DFT results

Within HSE06, interstitial H near the interfaces of the HfO2/SiO2/Si(110) structure (interface 1 (upper (110) face of Si, against SiO2), 3.4 Å deep in Si, 2 bonded Si neighbours when charged +1, 1 when charged -1) (remark: one site in one model; shallow levels aren't counted; its depth differs with its charge) is found to have a stable charge with the Fermi level at the VBM of Si of 1 e and a stable charge with the Fermi level at the CBM of Si of -1 e.
interstitial H near the interface of SiO2 on Si(110) (0.3 Å into the Si from interface 1, bonded to 1 Si at charge +1, bonded to 1 Si at charge -1) was studied in TASK (remark: one site in one model; shallow levels aren't counted), where its stable charge with the Fermi level at the VBM of Si equals 1 e and its stable charge with the Fermi level at the CBM of Si equals -1 e.
Within HSE06, an O vacancy near the interface of ZrO2 on SiO2 on Si(001) (3.7 Å into amorphous ZrO2 from interface 3 (the second SiO2/ZrO2 interface), site bonded to 3 Zr) (remark: one site in one model; shallow levels aren't counted; a lower structure may be missing) is found to have a stable charge with the Fermi level at the VBM of Si of 2 e and a stable charge with the Fermi level at the CBM of Si of 0.00 e.
B substituting for Si near the interface between Si4O5N2 and Si(001) (in the silicon, 1.1 Å away from interface 1) was studied in r2SCAN (remark: one site in one model; shallow levels aren't counted), where its stable charge with the Fermi level at the VBM of Si equals 1 e and its stable charge with the Fermi level at the CBM of Si equals -1 e.